1. intermetallic TiMo₆Al in No. 200, +3% strain applied along the [111] axis: RPBE cell volume per atom 16 Å³ per atom
2. zinc cadmium tin oxide (Zn₂Cd₃Sn₃O₈) in No. 99: LDA (remark: doubtful: it includes the strain energy of another functional's geometry) heat of formation -1.1 eV per atom
3. lanthanum yttrium oxide (LaYO₃) in No. 156, +0.75% strain applied along the [0001] axis: PET-OMAD-S+D3(BJ) (machine-learned potential) softest optical mode frequency at q = 0 (negative if unstable) 142.6 1/cm
4. platinum gold cobalt silicide (PtAu₂CoSi₄) in No. 6: PBE (remark: doubtful: it includes the strain energy of another functional's geometry) heat of formation -0.2 eV per atom
5. ScAl3B2N6 in Cm, on the lattice of YAl3B2N6: PBEsol calculated lowest direct band-gap energy E_dir 1.647 eV
6. HfSi₂N₄ in No. 11: PBEsol cell volume per atom 12 Å³ per atom
7. ordered MgTe₀.₇₅Se₀.₂₅ in No. 215: HSE06 calculated lowest direct band-gap energy E_dir 2.886 eV
8. lanthanum yttrium iron oxide (LaYFe₂O₆) in No. 123: LDA DOS within ~0.2 eV of E_F 0.465 states/eV per atom, spin polarization around the Fermi energy -53.77 %, maximum local spin moment 2.729 μ_B
9. potassium cobalt fluoride (KCoF₃) in No. 123: PBEsol (remark: doubtful) DOS within ~0.4 eV of E_F 0.656 states/eV per atom
10. ordered GaTe₀.₅Se₀.₅, two-dimensional (2D) nanosheet, -1% in-plane uniaxial strain perpendicular to the shortest lattice vector: r²SCAN mean distance to the closest neighbouring atom 2.499 Å, z_max − z_min of the atomic positions 4.856 Å, minimum distance from Te to its nearest neighbors 2.622 Å, maximum distance from Te to its first-shell neighbors 2.626 Å, in-plane lateral strain 0.235 %
11. Ag3Zn3CdSn in Pmm2: SevenNet-0 (machine-learned potential) cell volume per atom 19 Å³ per atom
12. Hf₅C₃Si₂ in No. 12, P = 3 GPa: r²SCAN DOS within ~0.2 eV of E_F 0.274 states/eV per atom